(tert-butylimido)tris(dimethylamido)tantalum adsorbed on methylated a-SiO2 slab modeling SiOCH, bearing 2.8 Si-CH3 groups and 1.4 OH groups per nm² (lateral cell area 1.45 nm², under 10 Pa of gas) was studied in transition-state theory on HSE06-D3(BJ)//r²SCAN+rVV10 (remark: not checked against measurements; one patch of a glass that a learned potential made; the slab may have a lower form), where its log10 of the equilibrium fractional coverage of the molecular (non-dissociated) precursor state at 250 °C, ignoring its reactions equals -8.3.
Within PBEsol at r²SCAN's lattice, N on O's site next to Nb on Zr's site in monoclinic ZrO2 [P21/c] (charge 0, at a 4-fold site of O, C1 symmetry) is found to have a length of the defect's N-Nb bond of 1.958 Å.
the gas-phase dissociative electron attachment e⁻ + GeH3(NMe2) → GeH2(NMe2) + H⁻ was studied in CCSD(T)//ωB97X-D3(BJ) (remark: not checked against measurements), where its reaction threshold energy from thermochemistry at 0 K equals 2.68 eV.
The reaction Si-O + HCl → Si-Cl + H-O of one molecule with one Si-O bond in amorphous SiO2 network averaging 1/6 OH group per Si atom (model stoichiometry Si36O75H6) (average of 3 typical bonds) was studied in PBE0-D3(BJ) on r²SCAN+rVV10 geometries (remark: barely checked against measurements; the glass is a bond-switching model; probably about 0.2 eV too low, to judge by coupled cluster on molecules; at some sites the attacked bond doesn't fully break; at some sites it includes a lasting rearrangement of the glass), where its saddle-point energy (isolated molecule + pristine glass taken as zero) equals 1.70 eV.
Co(iPr-dad) adsorbed on Al/Co-terminated CoAl(110) (iPr-dad: 1,4-diisopropyl-1,4-diazabutadiene) was studied in rev-vdW-DF2, where its net Bader charge of the adsorbate equals -0.99 e, its work function shift on adsorption at 1 adsorbate per 1.6 nm² equals -0.92 eV and its upper end of the adsorbate's harmonic vibrational spectrum equals 3069 cm⁻¹.
the gas-phase dissociation CuCl(py)⁺ → CuCl + pyridine⁺ (py: pyridine) was studied in ωB97M-V//ωB97X-D3(BJ) (remark: not checked against measurements; the double hybrid and the other functionals disagree), where its 0 K dissociation energy equals 2.51 eV.
Within ωB97M-V//ωB97X-D3(BJ), the gas-phase dissociation Ru(dmpd) → Ru + dmpd (dmpd: 2,4-dimethylpentadienyl) (remark: not checked against measurements; an atom's spin-orbit lowering may be too small) is found to have a bond dissociation energy at 0 K of 3.04 eV.
Within scalar-relativistic MP2, a pair of neutral Kr and Ag atoms in vacuum (lowest state identified, atoms colliding head-on, vs. initial relative kinetic energy) (remark: not checked against measurements) is found to have a turning-point distance for a collision energy of 3000 eV of 0.4707 Å.
A recoiling N atom in Si3N4 (β-Si3N4 structure, on a threefold axis, bonded to 3 Si, 182-atom cell at 0 K, kicked about 3° off [-1010], 50° from pointing at a bonded neighbour, on a line that passes 1.3 Å from the Si atom 1.1 Å ahead, one trajectory after a recoil of 14.3 eV) was studied in r²SCAN molecular dynamics, where its elapsed time t at peak PE equals 45.0 fs, its distance of the primary knock-on atom (PKA) from its initial position when the potential energy is highest equals 2.19 Å, its N–N distance of closest approach in the simulation cell equals 1.42 Å, its shortest N-Si interatomic distance in the supercell during the trajectory equals 1.44 Å and its Si–Si distance of closest approach in the simulation cell equals 2.26 Å.
a free-standing (10-10) film of 6 cation layers cut from α (corundum, R-3c) Ga2O3 (indexed on a 5.0 × 5.0 × 13.4 Å cell, bare) was studied in r²SCAN+rVV10 (remark: the same calculation in HSE06 missed its lab check; the k-mesh can miss a band edge), where its ionisation energy from the bulk band edge (mean of both faces) equals 7.94 eV.
the reaction MoCl5* + SiH3* → MoCl4* + SiH3Cl* on Si-terminated hexagonal MoSi2(10-11) was studied in optB88-vdW//rev-vdW-DF2 (remark: the same calculation in rev-vdW-DF2 missed its lab check; the surface itself rearranges; close to its periodic image, so may depend on the cell's size; only an estimate, as no saddle converged), where its activation barrier with respect to the separately adsorbed reactants equals 1.28 eV.
4H-SiC (P63mc) doped with 3.8×10²⁰ cm⁻³ As (0.781% of the C sublattice) (periodic array of neutral dopants, site beside 4 Si (hexagonal), at the undoped r2SCAN lattice, site symmetry 3m) was studied in DFT-r2SCAN (remark: not checked against measurements; another form is close in energy, and other methods may prefer it), where its average As nearest-neighbor distance equals 2.197 Å, its d_min(As–NN) equals 2.193 Å, its longest bond length around As equals 2.208 Å, its As displacement from the substitutional site equals 0.00 Å, its average first-nearest-neighbor (1NN) distance at the host site prior to substitution equals 1.886 Å and its average linear lattice strain if the cell were allowed to relax equals 0.195 %.
Within RPBE//rev-vdW-DF2, AlCl on Cu(111) (remark: the same calculation in rev-vdW-DF2 missed its lab check) is found to have an adsorption energy (negative values indicate binding) of -1.77 eV and a formation energy E_f with respect to solid aluminum and gaseous HCl and H2 of -1.43 eV.
the reaction 2 Al(CH3CH(CH2)CH3)3(g) + Ni(acac)2(g) → Ni(s) + 2 Al(CH3CH(CH2)CH3)2(acac)(g) + 2 CH3C(CH2)CH3(g) + H2(g) (acac: acetylacetonate) was studied in r²SCAN+rVV10//rev-vdW-DF2 (remark: this method missed its lab check, putting depositions too far uphill), where its reaction energy from total electronic energies equals -3.01 eV, its Gibbs reaction energy at 200 °C, all gases at 1 bar each equals -4.57 eV, its Gibbs reaction energy at 300 °C, all gases at 1 bar each equals -4.85 eV and its Gibbs reaction energy at 400 °C, all gases at 1 bar each equals -5.12 eV.
Within ωB97M-V/SMD//B3LYP-D4, the aqueous cleavage of the Si-O bond of SiH(OH)2-OSiH3 (a cluster model of hydrogen silsesquioxane) by water (helped by H3PO4) (3 further explicit waters, etchant at 1 mol/L, associative path) (remark: this method missed its lab check; the change with temperature is unreliable) is found to have a Gibbs free energy of activation ΔG‡ at 80 °C for the greatest climb from the reactants or any previously reached minimum of 95.3 kJ mol⁻¹, a base-10 logarithm of the per-bond Eyring rate in s⁻¹ at 80 °C and an etchant concentration of 1 mol L⁻¹ of -1.2, a Gibbs free energy of activation ΔG‡ at 160 °C for the greatest climb from the reactants or any previously reached minimum of 113.0 kJ mol⁻¹ and a base-10 logarithm of the per-bond Eyring rate in s⁻¹ at 160 °C and an etchant concentration of 1 mol L⁻¹ of -0.7.
Within CCSD(T)//ωB97X-D3(BJ), the vapor-phase elimination of atomic H from AlH2I to give AlHI (remark: not checked against measurements) is found to have a bond dissociation energy at 0 K of 3.50 eV.
Within HSE06 on r²SCAN geometries, a Zn atom (bonded to 4 O; 2.93 Å from the defect) at interstitial H (charge +1; as a hydroxyl; nearest metals Zn at 2.4 Å, In at 2.4 Å, Zn at 2.6 Å, Ga at 2.7 Å and Zn at 2.9 Å) in non-crystalline In–Ga–Zn oxide with [In]:[Ga]:[Zn] = 2:2:1 (remark: such values missed their lab check; a learned potential made the glass) is found to have a QCC C_Q for Zn-67 of -15.6 MHz.
adsorbed C2H6 on hydroxylated hexagonal-phase La2O3(0001) with a hydroxyl density of 10.0 OH nm⁻² (non-dissociative adsorption, θ = 0.83 nm⁻²) was studied in rev-vdW-DF2//r²SCAN+rVV10 (remark: not checked against measurements; one of several forms of this termination; the surface is metastable, as it has a lower form), where its E_ads (negative for stable adsorption) equals -0.25 eV.
Within r²SCAN+rVV10, tetragonal (P42/nmc) Hf0.5Zr0.5O2 with Sc on 12.5% of the cation sites and compensating vacancies on 3.12% of the O sites (stress-free, one quasi-random Hf14Zr14Sc4O62 cell) (remark: not checked against measurements) is found to have a shortest pseudocubic lattice parameter of 5.059 Å, a bpc (apc ≤ bpc ≤ cpc) of 5.062 Å and a maximum pseudocubic lattice parameter of 5.135 Å.
W on Ga's site in wurtzite GaN [P63mc] (in its lowest form at each charge) was studied in DFT-HSE06 (remark: not checked against measurements), where its (+2/+3) level relative to the valence band maximum equals 1.45 eV, its d(ET − EV)/dp, +3/+2 level equals -16 meV/GPa and its d(EC − ET)/dp, +3/+2 level equals 54 meV/GPa.
Within PBE0-D3(BJ)/SMD//B3LYP-D4 with no outer waters, the aqueous conversion of [In(C6H4O2)(OH)(H2O)3] (octahedral, singlet, ligand bound by 2 phenolic O) to [In(C6H4O2)(OH)(H2O)2] (trigonal bipyramidal, singlet, ligand bound by 2 phenolic O) (balanced by liquid water; ligand, in any protonation state: catecholate) (remark: not checked against measurements) is found to have a standard Gibbs free energy change at 25 °C of 10.1 kJ mol⁻¹.
the reaction CH3CH2CH2C* → CH3CH2CHC* + H* on Si-terminated Mo3Si(110) was studied in r²SCAN+rVV10//rev-vdW-DF2 (remark: the same calculation in rev-vdW-DF2 missed its lab check), where its activation energy from the adsorbed reactant equals 0.46 eV.
Ti-N bond breaking by aqueous HF etchant on surface-oxidized Ti nitride (surface cluster model Ti(OH)3-NH2) (3 extra explicit H2O, [etchant] = 1 M, incoming ligand coordinates to the metal first) was studied in r²SCAN-D4/SMD//B3LYP-D4 (remark: this method missed its lab check; the metal has fewer neighbors than in many solids, so may react far more easily than its film; the metal may hold too few waters; ωB97M-V's barriers on metals are below measured ones), where its Gibbs free energy of activation ΔG‡ at 25 °C for the greatest climb from the reactants or any previously reached minimum equals 27.9 kJ mol⁻¹ and its base-10 logarithm of the per-bond Eyring rate in s⁻¹ at 25 °C and an etchant concentration of 1 mol L⁻¹ equals 7.9.
Within HSE06 on r²SCAN+rVV10 geometries, an antipolar Pbca Hf0.5Zr0.5O2 (100) slab in vacuum (6 cation layers) (indices based on a 10.0 × 5.2 × 5.1 Å unit cell, alternating Hf/Zr layers, 2 substitution(s) of 2 F for one O per 27 Å² on each side) (remark: not checked against measurements; the k-mesh can miss a band edge) is found to have an average ionization potential of the two surfaces of 8.48 eV, an E_vac − E_CBM averaged over both faces of 3.01 eV and a calculated Eg (counting any surface states) of 5.48 eV.